DFT results

| Crystal | Space group | Case | Method | Remark | DOS within ~0.2 eV of E_F [states/eV per atom] | Highest spin magnetic moment among all atomic sites [μ_B] |
|---|---|---|---|---|---|---|
| Ti2Fe | I4/mmm | (001) surface, 9.4 Å film | r2SCAN | doubtful | 0.807 | 1.503 |